Calculated properties

Mg3Y3PtPd2 (P31m, trigonal), neutral yttrium vacancy (V_Y), 54-atom supercell by r2SCAN meta-GGA -> density of states within about 0.4 eV of the Fermi level 0.645 states/eV per atom
HfPd2In (P4/mmm, tetragonal), silver replacing indium (Ag_In), doped with 25% silver, biaxially strained by +1.6% in the ordered crystal's own (001) plane by LDA+SOC -> density of states within about 0.4 eV of the Fermi level 0.597 states/eV per atom
Zr5Te4 (I4/m, tetragonal), cobalt replacing zirconium (Co_Zr) (12-fold site), substitution level 1/15 by DFT (PBEsol) -> density of states within about 0.4 eV of the Fermi level 0.619 states/eV per atom, spin polarisation near the Fermi level -9.79 %, net spin moment of the cell 1.681 μB, largest spin moment on one atom 1.532 μB
CuCr5Se8 (I-4m2, tetragonal) by MGGAC -> density of states within about 0.4 eV of the Fermi level 0.256 states/eV per atom, spin polarisation near the Fermi level 90.83 %, largest spin moment on one atom 3.509 μB
HfSnS2Te2 (P-3m1, trigonal) by vdW-DF2 (remark: doubtful) -> density of states within about 0.4 eV of the Fermi level 0.281 states/eV per atom
Ta15Sc2Nb13C15 (Cm, monoclinic), distant pair by HSE06 hybrid DFT -> density of states within about 0.4 eV of the Fermi level 0.298 states/eV per atom
Au4InSn2 (Pbam) by r2SCAN meta-GGA (remark: doubtful) -> density of states within about 0.4 eV of the Fermi level 0.292 states/eV per atom
Sc8P3S4O (R-3m), Se substituting for P, 1 in 6 by vdW-DF2 -> density of states within about 0.4 eV of the Fermi level 0.469 states/eV per atom
BaCoGa4 (Pmma, orthorhombic), copper replacing cobalt (Cu_Co), substitution level 1/4 by r2SCAN meta-GGA -> density of states within about 0.4 eV of the Fermi level 0.389 states/eV per atom
Pd5CuGa6 (Cmmm) by r2SCAN+D3(BJ) -> density of states within about 0.4 eV of the Fermi level 0.286 states/eV per atom
Zr6Ga2P (P-62m, hexagonal) by r2SCAN meta-GGA -> density of states within about 0.4 eV of the Fermi level 0.830 states/eV per atom, shear modulus (Hill average) 72.06 GPa, Young's modulus (Hill average) 181.2 GPa, elastic constant C11 215.4 GPa, elastic constant C12 72.28 GPa, elastic constant C13 86.18 GPa
Cu3SbTe4 (Pmn21, orthorhombic), tin replacing antimony (Sn_Sb), substitution level 1/4 by DFT (PBEsol) -> density of states within about 0.4 eV of the Fermi level 0.398 states/eV per atom